Crystal	Space group	System	Method	Remark	E_form [eV]	experiment
Ti3Mo3C2P4	P-3m1	neutral P-on-C antisite, 48-atom cell, from the pure elements	r2SCAN+D3(BJ)-ATM	-	-0.67	-
6H-silicon carbide	P63mc, No. 186	neutral C on the Si site (site 2 of 3), 48-site supercell, μ_C at the C-rich limit	PET-OMAD-S (machine-learned potential)	-	3.13	-
Mg6SiGe2	Immm, No. 71	neutral interstitial H atom, pure-element reservoirs, 36-atom supercell	PBEsol	-	0.83	-
In2GaSbAs2	P3m1, No. 156	neutral As on the Sb site, pure-element reservoirs, 24-atom supercell	PBE+D3(BJ)	doubtful	-0.17	-
CuPt-ordered Ga2AsSb	R3m, No. 160	neutral As on the Sb site, pure-element reservoirs, 28-atom supercell	PBE	-	-0.44	-
CuZnSe2	R3m, No. 160	neutral Se on the Cu site, pure-element reservoirs, 28-atom supercell	PBE	-	0.57	-
LaIn3	Pm-3m, No. 221	neutral In-site vacancy, 32-site supercell, μ_La at the La-rich limit	PBEsol	doubtful: it includes the strain energy of another functional's geometry	0.99	-
InAlO3	Cm, No. 8	neutral In on the Al site (6-fold site), pure-element reservoirs, 30-atom supercell	PET-OMat-S (machine-learned potential)	-	3.37	-
TaSi2 (tantalum disilicide)	P3212, No. 153	neutral interstitial O atom, 27-site supercell, μ_Ta at the Ta-rich limit	MACE-MPA-0 (machine-learned potential)	-	0.44	-
RhPt	R-3m, No. 166	neutral Pt-site vacancy, 32-site supercell, μ_Rh at the Rh-rich limit	PBEsol	-	1.47	-
Mg4InSb	R-3m, No. 166	neutral Mg on the In site, pure-element reservoirs, 24-atom supercell	PBEsol	-	1.36	-
Sn2PtS3Se3	-	neutral Se-site vacancy (site 1 of 3) in a sheet, pure-element reservoirs, 27-atom supercell	r2SCAN+SOC	doubtful: it includes the strain energy of another functional's geometry	1.92	-
PtSSe	-	neutral Se-site vacancy in a sheet, pure-element reservoirs, 36-atom supercell	PBE	doubtful: it includes the strain energy of another functional's geometry	1.58	-
WO3	Pm-3m	neutral O vacancy, 32-atom cell, W-rich	SCAN	doubtful: it includes the strain energy of another functional's geometry	0.80	-
Cd4TeSe3	P-43m, No. 215	neutral Te-site vacancy, pure-element reservoirs, 32-atom supercell	vdW-DF-cx	doubtful: it includes the strain energy of another functional's geometry	1.99	-
Sb2Te3 (antimony(III) telluride)	R-3m, No. 166	neutral Te-site vacancy (6-fold site), 35-site supercell, μ_Te at the Te-rich limit	PBEsol+D3	doubtful: it includes the strain energy of another functional's geometry	2.22	-
rutile-type zirconium dioxide	-	neutral O interstitial, 24-site supercell, μ_Zr at the Zr-rich limit	PET-OMat-S (machine-learned potential)	-	6.43	-
In3GaN4	P3m1, No. 156	neutral In-site vacancy (site 2 of 3), pure-element reservoirs, 32-atom supercell	SevenNet-l3i5 (machine-learned potential)	-	6.36	-
L11 PtCu	-	neutral interstitial O atom, 32-site supercell, μ_Pt at the Pt-rich limit	SevenNet-0 (machine-learned potential)	-	-0.28	-
Ti2NbCN2	P3m1, No. 156	neutral Ti-site vacancy (next to 6 N), pure-element reservoirs, 24-atom supercell	r2SCAN	-	3.51	-
CaGa2	P63/mmc, No. 194	neutral interstitial C atom, 24-site supercell, μ_Ga at the Ga-rich limit	PBE	-	2.28	-
NbW2MoS8	P3m1, No. 156	neutral Mo on the W site (site 1 of 2), pure-element reservoirs, 36-atom supercell	PBE+D3(BJ)	-	-0.18	-
NbPt2Si3	Pmc21	neutral Si vacancy (next to 2 Nb, 4 Pt and 2 Si), 24-atom cell, from the pure elements	PET-OMAD-S (machine-learned potential)	-	3.00	-
Al4TeSeS2	P3m1, No. 156	neutral S on the Te site, pure-element reservoirs, 72-atom supercell	LDA	doubtful: it includes the strain energy of another functional's geometry	-1.90	-
BaMn2As2	I4/mmm	neutral Ba vacancy, 25-atom cell, from the pure elements	PBEsol	-	3.19	-
Ga4Se3S	Imm2, No. 44	neutral Se interstitial, pure-element reservoirs, 32-atom supercell	optB88-vdW	doubtful: it includes the strain energy of another functional's geometry	2.32	-
In6Se5S	P1, No. 1	neutral In-site vacancy (site 2 of 6), pure-element reservoirs, 36-atom supercell	SevenNet-l3i5+D3(BJ) (machine-learned potential)	-	1.67	-
Fe (iron)	I4/mmm, No. 139	neutral monovacancy, pure-element reservoirs, 32-atom supercell	MEAM (force field)	-	1.92	Fe (α, Im-3m): vacancy formation energy = 1.6 eV (ferromagnetic)
Zn4Se2TeS	I-42m, No. 121	neutral Se on the S site, pure-element reservoirs, 32-atom supercell	r2SCAN	-	0.28	-
SnGe3Si2N8	Pm	neutral N vacancy (site 8 of 8), 28-atom cell, from the pure elements	LDA	doubtful: it includes the strain energy of another functional's geometry	2.66	-
rock-salt NaCl	Fm-3m, No. 225	neutral Na-site vacancy, 32-site supercell, μ_Na at the Na-rich limit	PBEsol	doubtful: it includes the strain energy of another functional's geometry	5.02	-
Si3Ge3N8	R3, No. 146	neutral Ge on the Si site, pure-element reservoirs, 28-atom supercell	PET-OMat-S (machine-learned potential)	-	2.29	-